Computed values

compound & symmetry & case & method & remark & result \\
\hline
Br$_{2}$FeH$_{4}$O$_{2}$ & C2/m & V$_\text{O}^{0}$, 36-atom supercell & PBEsol+DMFT & - & largest long-lived d-shell local moment in the paramagnetic state 3.869 μB; max. instantaneous d moment 3.887 μB \\
Cs2InBr3Cl2 & Cm & - & r2SCAN & - & bulk elastic modulus 10 GPa \\
intermetallic Y$_{5}$ScPt$_{6}$ & C2/m & V$_\text{Pt}^{0}$ (next to 6 Pt, 1 Sc and 7 Y), 24-atom supercell, elemental reference states & PBEsol & - & E$_{f}$ 2.05 eV \\
SnSeTe & C2/m & (110) surface, 7.6 Å film & v2-sregTM & - & E$_{vac}$ − E$_{F}$ 4.90 eV \\
palladium zirconium molybdenum selenide PdZrMoSe$_{6}$ & Cm & two-dimensional (2D) nanosheet, 1 monolayer & HSE06+D3(BJ) & - & electronic density of states near the Fermi level (within about 0.2 eV) 0.219 states/eV per atom \\
Sc2Hf2Zr & R-3m & (10-11) surface, 8.2 Å film & HISS & - & electronic density of states near the Fermi level (within about 0.2 eV) 0.996 states/eV per atom \\
scandium zirconium nitride Sc$_{3}$ZrN$_{4}$ & Cmmm & V$_\text{Sc}^{0}$ (site 2 of 2), 32-atom supercell & r2SCAN & - & mean radial shift ⟨Δr⟩ of the defect's first neighbours (negative if inward) 0.133 Å; maximum host-atom displacement 0.153 Å \\
spinel cadmium indium oxide & Fd-3m & - & r2SCAN & - & polycrystalline longitudinal sound velocity 5.521 km s⁻¹; aggregate shear-wave velocity V$_{S}$ 2.622 km s⁻¹; Θ$_{D}$ (elastic) 365.2 K \\
intermetallic VRh$_{3}$ & P6$_{3}$/mmc & (0001) surface, 12.8 Å thin film & PET-OMat-S (machine-learned potential) & - & surface energy 2.11 J/m^2 \\
Ti3GaN2 & P63/mmc & Zr substituting for Ti (3-fold site), 1 in 24 & r²SCAN+rVV10 & - & electronic density of states near the Fermi level (within about 0.4 eV) 0.470 states/eV per atom \\
sodium cadmium indium sulfide NaCd$_{2}$InS$_{4}$ & I-42m & - & HSE06 & - & electron effective mass 0.21 m₀ \\
FeIrB & - & (100) film, about 8 Å thick (on the ordered crystal's own axes), with Ru for the outermost Fe & HSE06 & - & calculated energy gap 0.00 eV \\
intermetallic MgLaScIn & F-43m & O$_\text{i}^{0}$, 32-atom supercell, elemental reference states & MACE-MPA-0 (machine-learned potential) & - & E$_{f}$ -4.49 eV \\
Mg2LaPd & Cmcm & Al substituting for Mg, 1 in 12 & PBEsol+SOC & - & ΔE$_{sub}$ -0.47 eV \\
CdZn3S3Te & P3m1 & neutral Zn vacancy (site 4 of 6), 48-atom cell & r2SCAN & doubtful: the moment doesn't fit the electron count, so bands are partly filled on this k-mesh & calculated max. energy gap near E$_{F}$ 0.542 eV; calculated energy separation between the highest filled and lowest empty states 0.000 eV \\
Hf$_{2}$S$_{3}$Se & Pm & - & r²SCAN+D3(BJ) & doubtful & electron effective mass 0.59 m₀ \\
sodium silver titanium telluride NaAg$_{3}$TiTe$_{4}$ & P-43m & - & N12-SX & - & calculated max. energy gap near E$_{F}$ 1.832 eV; calculated energy separation between the highest filled and lowest empty states 1.832 eV \\
intermetallic Ca$_{5}$Mg$_{4}$Y & P4/mmm & - & LDA & - & electronic density of states near the Fermi level (within about 0.2 eV) 1.184 states/eV per atom \\
Mg2Sc2Cu & I4/mmm & neutral Mg interstitial, 25-atom cell & r²SCAN+rVV10 & doubtful: the average over energy may be far from the value at the Fermi level itself, and can even change the other way & electronic density of states near the Fermi level (within about 0.4 eV) 0.727 states/eV per atom \\
titanium indium tin carbide Ti$_{4}$InSnC$_{2}$ & P-6m2 & (11-20) surface, 7.8 Å thin film & PET-MAD-S 1.6 (machine-learned potential) & - & surface energy 2.25 J/m^2 \\
magnesium vanadium iodide Mg$_{2}$VI$_{6}$ & P-31m & two-dimensional (2D) nanosheet, 2-layer & HSE12 & - & total magnetic moment per atom 0.33 μ_B/atom \\
Sr2CeO4 & Pbam & (010) surface, 5.1 Å film & HISS+SOC & - & calculated energy gap 4.49 eV \\
rhodium cobalt selenide Rh$_{2}$CoSe$_{6}$ & - & slab cut parallel to the (100) plane, ≈9-Å-thick layer with the outermost Se substituted by S, indices in the ordered crystal's lattice basis & HSE06 & - & calculated energy gap 0.00 eV \\
intermetallic YZrZn & Cmcm & - & r²SCAN+SOC & - & electronic density of states near the Fermi level (within about 0.4 eV) 0.775 states/eV per atom \\